Calculated properties

Formula	Space group	System	Method	Result
trigonal ordered Mg$_{0.5}$Cd$_{0.5}$Se(11-20) surface	P3m1, #156	8.6 Å thick layer	HSE06@PBE	E$_{vac}$ − E$_{CBM}$ 3.83 eV
Nb5Si3	Fmmm	Zn substituting for Si (10-fold site), 1 in 12	PBEsol	a-axis lattice constant 9.273 Å; lattice constant b 9.273 Å; c-axis lattice parameter 11.79 Å; average nearest-neighbor distance at the 10-coordinate dopant site 2.786 Å; volume change per atom 0.320 %
NiAl7	P-6m2	(11-20) surface, 5.7 Å film	PBEsol	average nearest-neighbor distance 2.561 Å; separation of the film's two opposite outermost atomic planes 4.126 Å; shortest interatomic distance d$_{min}$ 2.328 Å
MgMnMo2N4	P-3m1	-	r2SCAN	density of states N(E) averaged over approximately E$_F$ ± 0.4 eV 0.113 states/eV per atom; spin polarisation in the vicinity of the Fermi level -35.54 %; maximum spin magnetic moment on a single atom 4.040 μB